| compound | symmetry | theory | result |
|---|---|---|---|
| Ca$_7$(CN$_2$)$_3$F$_8$ | P2$_1$/m, monoclinic | r²SCANh | electronic part of the relative permittivity (ε$_{el}$) 2.62; frequency of the lowest-lying optic mode at the zone centre 18 cm⁻¹; maximum phonon frequency ω$_{max}$ at Γ (with NAC) 2198 cm⁻¹ |
| w-BAs | - | HSEsol | electronic part of the relative permittivity (ε$_{el}$) 8.77; frequency of the lowest-lying optic mode at the zone centre 138 cm⁻¹; maximum phonon frequency ω$_{max}$ at Γ (with NAC) 733 cm⁻¹ |
| Li2MgTiO4 | Pmn21 | DFT (r2SCAN) | electronic part of the relative permittivity (ε$_{el}$) 3.10; frequency of the lowest-lying optic mode at the zone centre 137 cm⁻¹; maximum phonon frequency ω$_{max}$ at Γ (with NAC) 858 cm⁻¹; average polar-mode frequency ⟨ω⟩ 442 cm⁻¹ |
| IrAsS3 | Pnma | HSE06+D3 | electronic part of the relative permittivity (ε$_{el}$) 12.72; frequency of the lowest-lying optic mode at the zone centre 54 cm⁻¹; maximum phonon frequency ω$_{max}$ at Γ (with NAC) 424 cm⁻¹ |
| LuB$_3$O$_6$ | Cc, monoclinic | DFT (r2SCAN) | electronic part of the relative permittivity (ε$_{el}$) 2.97; frequency of the lowest-lying optic mode at the zone centre 75 cm⁻¹; maximum phonon frequency ω$_{max}$ at Γ (with NAC) 1581 cm⁻¹ |
| MgSb2S4 | R-3m | DFT (r2SCAN) | electronic part of the relative permittivity (ε$_{el}$) 10.38 |
| MnV$_5$O$_{12}$ | C2, monoclinic | HSE06, on the structure from r²SCAN+U | electronic part of the relative permittivity (ε$_{el}$) 7.94 |
| FeB$_2$O$_4$ | I-42d, tetragonal | HSE06, on the structure from r²SCAN+U | electronic part of the relative permittivity (ε$_{el}$) 3.02 |
| AgNbO3 | R3c | DFT (r2SCAN) | electronic part of the relative permittivity (ε$_{el}$) 6.06; frequency of the lowest-lying optic mode at the zone centre 69 cm⁻¹; maximum phonon frequency ω$_{max}$ at Γ (with NAC) 889 cm⁻¹ |
| LaAsS$_3$ | Pna2$_1$, orthorhombic | r²SCANh | electronic part of the relative permittivity (ε$_{el}$) 7.40; frequency of the lowest-lying optic mode at the zone centre 45 cm⁻¹; maximum phonon frequency ω$_{max}$ at Γ (with NAC) 378 cm⁻¹ |
| BaCd(O$_2$)$_2$ | I4$_1$/a, tetragonal | r²SCANh | electronic part of the relative permittivity (ε$_{el}$) 3.31; frequency of the lowest-lying optic mode at the zone centre -123 cm⁻¹; maximum phonon frequency ω$_{max}$ at Γ (with NAC) 785 cm⁻¹ |
| MgAl$_2$Ti$_3$O$_{10}$ | P-1, triclinic | DFT (r2SCAN) | electronic part of the relative permittivity (ε$_{el}$) 4.68; frequency of the lowest-lying optic mode at the zone centre 167 cm⁻¹; maximum phonon frequency ω$_{max}$ at Γ (with NAC) 906 cm⁻¹; ω$_{min}$ of the polar optical modes 167 cm⁻¹; static birefringence 1.77 |